Computed values

1. CsRb2Ag3BiSb in R3m: HSE06 theoretical direct gap Eg,dir 1.827 eV
2. Lu2S3 in #166, -1% biaxial strain in the (0001) plane: r²SCAN+D3(BJ) theoretical direct gap Eg,dir 2.909 eV
3. Al3B4P5As2 in Imm2: r2SCAN (remark: doubtful: the gap is so narrow that the bands may be crossed or inverted) theoretical direct gap Eg,dir 0.072 eV
4. Cs2SnCl4I2 in #139: HSEsol theoretical bandgap 2.26 eV
5. W2ReSSe5 in #8, -1.5% biaxial strain in the (001) plane: r²SCAN+D3(BJ) density of states N(E) averaged over approximately EF ± 0.2 eV 0.381 states/eV per atom, strain-induced change in total energy 4.654 meV atom⁻¹, direction-averaged in-plane stress σip (positive for tension) -2.762 GPa
6. HfTiFe3Sb2 in #8, Cm order: PBEsol (remark: doubtful) CBM effective mass 2.78 m0
7. RbAsF4 in #5: DSH theoretical bandgap 9.26 eV
8. InGa2BSb4 in R3m: PBEsol elastic-constant Debye temperature TD 248.7 K
9. Ag3BiO4 in #39: r2SCAN density of states N(E) averaged over approximately EF ± 0.4 eV 0.341 states/eV per atom
10. C2H4N4 in #9: LDA theoretical bandgap 4.94 eV
11. ZrSnSe4, isolated sheet, +0.5% biaxial strain in its plane: r2SCAN density of states N(E) averaged over approximately EF ± 0.2 eV 0.123 states/eV per atom, strain-induced change in total energy 0.416 meV atom⁻¹, average in-plane stress (tensile positive) 0.371 N/m
12. Ta5Fe in #123: PBEsol+SOC magnetization M 0.07 Bohr magnetons per atom
13. Sr3Ru2O7 in #139: HISS theoretical bandgap 0.00 eV
14. Pd3InSn2 in #187, at 3 GPa: r2SCAN dilatation ΔV/V -2.446 %
15. CoNi3Al4 in #123: rVV10 density of states N(E) averaged over approximately EF ± 0.2 eV 0.465 states/eV per atom, degree of spin polarisation around EF -7.34 %, maximum spin magnetic moment on a single atom 0.651 Bohr magnetons
16. Sr4N4ClF in #5: PBEsol density of states N(E) averaged over approximately EF ± 0.2 eV 0.385 states/eV per atom